Computed values

At the r²SCAN level, cesium uranate in #139 (at a temperature of 300 K) shows a frequency below which heat is carried (50%) of 55 cm-1 and a frequency below which heat is carried (90%) of 329 cm-1.